Simulation summary

Calculations on ordered Rb0.25K0.75O2 (I4/mmm) with DFT-HSE06 yield a computed band gap of 2.1 eV.